KAl11O17 (P63/mmc): theory against experiment

### Density
| source | value | notes |
|---|---|---|
| lab | 3.3 g/cm³ | β-alumina |
| DFT (r2SCAN) | 3.27 g/cm³ | calculated |